Simulation summary

r²SCAN+rVV10 predicts that wurtzite-structure Al₀.₆₇Sc₀.₃₃N with 8.33% of its cation sites occupied by B ((0001) film, -3% biaxial strain, one Al₂₈Sc₁₆B₄N₄₈ SQS) (remark: not checked against measurements) has a √(C33^D/ρ) of 8.81 km s⁻¹.
r²SCAN+rVV10 gives defective WZ Al₀.₇₅Sc₀.₂₅N ([V_cation] = 2.08% of cation sites, [V_N] = 2.08% of N sites, mutually compensating) (relaxed lattice parameters and positions (zero stress), one Al₃₅Sc₁₂N₄₇ SQS, no configurational averaging) a √(C33^D/ρ) of 8.90 km s⁻¹.
r²SCAN+rVV10 predicts that w-GaN:(Mg,O) with Mg substituting 2.08% of cations and O substituting 2.08% of anions (relaxed lattice parameters and positions (zero stress), one Ga₄₇MgN₄₇O SQS, no configurational averaging) (remark: not checked against measurements) has a √(C33^D/ρ) of 8.13 km s⁻¹.
DFT-PBEsol gives w-Al₀.₇₅Sc₀.₂₅N:(Ca,O) with Ca substituting 2.08% of cations and O substituting 2.08% of anions (relaxed lattice parameters and positions (zero stress), one Al₃₅Sc₁₂CaN₄₇O SQS, no configurational averaging) a √(C33^D/ρ) of 8.93 km s⁻¹.
DFT-r2SCAN gives wurtzite GaN doped with Sc (41.7% of all cation sites), with the dopants filling adjacent c-planes in sequence (Ga₂₈Sc₂₀N₄₈ periodic cell, no epitaxial constraint, relaxed lattice) (remark: not checked against measurements) a √(C33^D/ρ) of 7.53 km s⁻¹.
r²SCAN+rVV10 gives wurtzite ZnO with Ge on 4.17% of the cation sites and compensating vacancies on 4.17% of the cation sites (stress-free, one quasi-random Zn44Ge2O48 cell) (remark: not checked against measurements) a √(C33^D/ρ) of 6.13 km s⁻¹.
DFT-r2SCAN gives wurtzite AlN with Zn on 16.7% of the cation sites and Hf on 16.7% of the cation sites ((0001) film at 0% biaxial strain, one quasi-random Al32Zn8Hf8N48 cell) (remark: not checked against measurements) a √(C33^D/ρ) of 7.53 km s⁻¹.
DFT-PBEsol gives wurtzite ZnO ((0001) film at -2% biaxial strain) (remark: not checked against measurements) a √(C33^D/ρ) of 6.77 km s⁻¹.
r²SCAN+rVV10 predicts that wurtzite-structure ZnO with 8.33% of its cation sites occupied by Ca (relaxed lattice parameters and positions (zero stress), one Zn₄₄Ca₄O₄₈ SQS, no configurational averaging) (remark: not checked against measurements) has a √(C33^D/ρ) of 6.23 km s⁻¹.
DFT (LDA) gives wurtzite AlN ((0001) film at -1% biaxial strain) (remark: not checked against measurements) a √(C33^D/ρ) of 11.24 km s⁻¹.
DFT-PBEsol predicts that wurtzite-structure GaN with 16.7% of its cation sites occupied by B ((0001) film, 0% biaxial strain, one Ga₄₀B₈N₄₈ SQS) (remark: not checked against measurements) has a √(C33^D/ρ) of 7.72 km s⁻¹.
DFT (LDA) predicts that wurtzite-structure GaN with 16.7% of its cation sites occupied by Gd ((0001) film, +1% biaxial strain, one Ga₄₀Gd₈N₄₈ SQS) (remark: not checked against measurements) has a √(C33^D/ρ) of 6.62 km s⁻¹.
DFT-r2SCAN gives w-Al₀.₇₅Sc₀.₂₅N:(Zn,O) with Zn substituting 2.08% of cations and O substituting 2.08% of anions (relaxed lattice parameters and positions (zero stress), one Al₃₅Sc₁₂ZnN₄₇O SQS, no configurational averaging) a √(C33^D/ρ) of 9.30 km s⁻¹.
DFT-r2SCAN predicts that wurtzite GaN co-doped with Mg (8.33% of cation sites) and Zr (8.33% of cation sites) ((0001) film, +2% biaxial strain, one Ga₄₀Mg₄Zr₄N₄₈ SQS) (remark: not checked against measurements) has a √(C33^D/ρ) of 7.36 km s⁻¹.
r²SCAN+rVV10 predicts that wurtzite ZnO with Al on 12.5% of the cation sites and compensating vacancies on 6.25% of the cation sites (stress-free, one quasi-random Zn39Al6O48 cell) (remark: not checked against measurements) has a √(C33^D/ρ) of 6.29 km s⁻¹.
DFT (LDA) predicts that wurtzite AlN with In on 8.33% of the cation sites ((0001) film at -2% biaxial strain, one quasi-random Al44In4N48 cell) (remark: not checked against measurements) has a √(C33^D/ρ) of 10.57 km s⁻¹.
DFT-PBEsol predicts that wurtzite AlN with hafnium substituted on 6.25% of cation sites and a compensating cation-vacancy concentration of 2.08% of cation sites ((0001) film, 0% biaxial strain, one Al₄₄Hf₃N₄₈ SQS) (remark: not checked against measurements) has a √(C33^D/ρ) of 9.27 km s⁻¹.
r²SCAN+rVV10 gives wurtzite GaN co-doped with Zn (8.33% of cation sites) and Hf (8.33% of cation sites) (relaxed lattice parameters and positions (zero stress), one Ga₄₀Zn₄Hf₄N₄₈ SQS, no configurational averaging) (remark: not checked against measurements) a √(C33^D/ρ) of 7.28 km s⁻¹.
r²SCAN+rVV10 gives wurtzite GaN with Lu on 33.3% of the cation sites (stress-free, one quasi-random Ga32Lu16N48 cell) (remark: not checked against measurements) a √(C33^D/ρ) of 5.73 km s⁻¹.
DFT-r2SCAN gives wurtzite GaN co-doped with Mg (4.17% of cation sites) and Ta (2.08% of cation sites) (relaxed lattice parameters and positions (zero stress), one Ga₄₅Mg₂TaN₄₈ SQS, no configurational averaging) (remark: not checked against measurements) a √(C33^D/ρ) of 7.90 km s⁻¹.
DFT-r2SCAN gives wurtzite-structure Al₀.₆₇Sc₀.₃₃N with 12.5% of its cation sites occupied by La (relaxed lattice parameters and positions (zero stress), one Al₂₆Sc₁₆La₆N₄₈ SQS, no configurational averaging) a √(C33^D/ρ) of 7.75 km s⁻¹.
DFT (LDA) predicts that wurtzite GaN with Zn on 8.33% of the cation sites and Ti on 8.33% of the cation sites ((0001) film at 0% biaxial strain, one quasi-random Ga40Zn4Ti4N48 cell) (remark: not checked against measurements) has a √(C33^D/ρ) of 7.80 km s⁻¹.
DFT (LDA) predicts that wurtzite GaN with Gd on 16.7% of the cation sites (stress-free, one quasi-random Ga40Gd8N48 cell) (remark: not checked against measurements) has a √(C33^D/ρ) of 6.68 km s⁻¹.
DFT-r2SCAN predicts that wurtzite-structure Al₀.₇₅Sc₀.₂₅N with 16.7% of its cation sites occupied by Ga ((0001) film, -2% biaxial strain, one Al₂₈Sc₁₂Ga₈N₄₈ SQS) (remark: not checked against measurements) has a √(C33^D/ρ) of 9.22 km s⁻¹.